First-principles data

At the r²SCAN+rVV10 level, the reaction Hf(NMe2)4 → C8H23HfN4* + H* (by C-H scission; Hf(NMe2)4 = tetrakis(dimethylamido)hafnium) at a full inhibitor layer of isopropanol (bound by iPrOH → C3H7O* + ½ H2; 4.0 per nm²) on clean W(110) surface (supercell area of 1.48 nm²) shows a Bader charge of the reacting W atom at the transition state of 0.29 e, a Bader charge of the reacting C atom at the transition state of 0.19 e and a Bader charge of the reacting H atom at the transition state of -0.21 e.